Computed values

Compound	Symmetry	Case	expt.	Method	Remark	Result
Ba$_{2}$Sr$_{3}$Pt intermetallic	Immm	-	-	MACE-MPA-0 (machine-learned potential)	-	Debye temperature (elastic) 129.9 K
ordered TiSi$_{0.5}$Ge$_{0.5}$	Pmc2$_{1}$	superlattice with 1/1 periodicity	-	DFT (r2SCAN)	-	formation energy -0.71 eV per atom
MnPtNi2	I-4m2	-	-	OFR2	not the ground state	total magnetic moment per atom 1.27 Bohr magnetons per atom
Ba$_{2}$Sr$_{2}$SbBiO	I4mm	superlattice with 1/1 periodicity	-	hybrid DFT (HSE06)	-	formation energy -1.59 eV per atom
magnesium cadmium mercury selenide (MgCdHg$_{2}$Se$_{4}$)	Pmm2	-	-	vdW-DF-C09	doubtful: the gap is so narrow that the bands may be inverted	direction-averaged hole mass m$_{h}$ (harmonic mean) 0.083 m₀
calcium rhodium silicide (CaRhSi)	P4/nmm	-	-	DFT (PBEsol)	-	DOS near E$_{F}$ (about ±0.4 eV) 0.507 states/eV per atom
TiFeIrGa intermetallic	F$\bar{4}$3m	-	-	PET-OMat-S (machine-learned potential)	-	formation energy -0.62 eV per atom
B2 NiMn	Pm-3m	-	-	HISS	-	total magnetic moment per atom 2.50 Bohr magnetons per atom
MoNi$_{3}$Cu$_{2}$Pd$_{2}$ intermetallic	Pm	superlattice with 2/2 periodicity	-	r²SCAN+rVV10	doubtful: it includes the strain energy of another functional's geometry	formation energy 0.11 eV per atom
CaMgZn$_{2}$O$_{2}$S$_{2}$	P3m1	superlattice with 2/2 periodicity	-	DFT (PBEsol)	-	formation energy -1.72 eV per atom
TaPtSe$_{3}$Te	P3m1	-	-	M11-L	-	calculated bandgap energy 0.00 eV
Ru$_{2}$P$_{2}$SeS	Pc	superlattice with 2/2 periodicity	-	SevenNet-l3i5 (machine-learned potential)	-	VRH shear modulus G 62.93 GPa; Young's modulus E in the Hill approximation 165.6 GPa; maximum phonon frequency at Γ (simulation cell) 405.3 cm⁻¹; Voigt-Reuss-Hill Poisson ratio ν$_{VRH}$ 0.316; polycrystalline longitudinal sound velocity 5.995 km/s; transverse elastic wave velocity in the polycrystal 3.111 km/s
Ta$_{4}$VWMn$_{2}$ intermetallic	P4/mmm	superlattice with 1/1 periodicity	-	SevenNet-0 (machine-learned potential)	-	bulk modulus B 226 GPa
NdSF	P4/nmm	-	optical gap 2.6 eV (tetragonal, PbFCl type, diffuse reflectance)	r²SCAN0	-	calculated bandgap energy 2.99 eV
SrH2S2	-	sheet	-	HSE06+D3	-	calculated E$_{g}$^dir 4.916 eV
BSe	-	sheet, two layers, parallel, Se over B	-	HISS	-	IP 6.36 eV